Computed values

Calculations on Au substituting for Pd (next to 5 Pd and 5 Ti) in Ti3Pd5 (space group P4/mmm) (1 in 20) with DFT-PBE yield a lattice constant a of 3.311 Å, a lattice constant c of 11.51 Å, a mean distance from the doped site to its 10 nearest neighbours of 2.797 Å and a change in volume per atom of 0.507 %. Calculations on a substitutional In impurity at the Zn site (InZn) in barium zinc oxysulfide (space group Cmcm, #63) (12.5% In doping) with DFT-r2SCAN yield a lattice constant a of 4.055 Å, a lattice constant b of 12.85 Å, a lattice constant c of 6.132 Å, a mean distance from the doped site to its 2 nearest neighbours of 2.136 Å and a change in volume per atom of 2.247 %.